Within PBEsol, neutral O_i in AcZnPO (R-3m, #166) (32-atom simulation cell) is found to have a maximum host-atom displacement of 0.345 Å.